Computed values

## Ba(AsF6)2 [P-1, no. 2]
r2SCAN+rVV10 results
elastic constant C11: 56.5 GPa
elastic constant C12: 14.6 GPa
elastic constant C13: 11.7 GPa
elastic constant C22: 53.1 GPa
elastic constant C23: 15.0 GPa
elastic constant C33: 39.4 GPa

## Ba2AgSb2 [C2/m, no. 12], 121Sb Mössbauer spectrum
r2SCAN+rVV10 results
mean IS (vs. InSb): 0.92 mm/s

## LaTaO4 [C2/c, no. 15]
r2SCAN meta-GGA results
B_0: 137 GPa

## C7H17NO7S [P-1, no. 2]
r2SCAN+rVV10 results
formation energy per atom: -0.56 eV atom⁻¹

## ordered Mg0.5Zn0.5Hf2 [P4/mmm, no. 123]
r2SCAN meta-GGA results
remark: metallic, and in good metals electrons carry most of the heat
bulk/shear modulus ratio: 2.01
P-wave velocity V_P: 3.74 km s⁻¹
speed of sound (transverse waves): 2.04 km s⁻¹
Debye-averaged speed of sound: 2.28 km s⁻¹
T_Debye: 246 K
amorphous limit of the lattice thermal conductivity: 0.57 W/m·K

## ZrW5Mo6 [Immm, no. 71]
r2SCAN meta-GGA results
B_0: 269 GPa

## Ba2MnZrTe5 [Cmc21]
HSE06 hybrid DFT results
calculated E_g (direct): 0.76 eV

## SnSO4 [P21/c, no. 14]
r2SCAN meta-GGA results
elastic constant C44: 8.9 GPa
elastic constant C55: 9.8 GPa
elastic constant C66: 15.0 GPa
elastic constant C15: 3.7 GPa
elastic constant C25: 2.8 GPa
elastic constant C35: 6.0 GPa